With PBEsol, we obtain for the band of the O-H stretch of hydrogen-bonded OH bonded to Ga and In (one mode per cell) at the reacting site before the step O-H* + O-MoO2Cl* → (O)2MoO2* + HCl (earlier: MoO2Cl2 binds at O-H and loses Cl as HCl) on amorphous InGaZnO₄ with 6.9 OH/nm² (supercell cross-section 1.2 nm²) (remark: not checked against measurements; one small patch, and a learned potential made the glass; rough, from few k-points) a sum of the two in-plane components of the infrared intensity per cell of 2100 km/mol.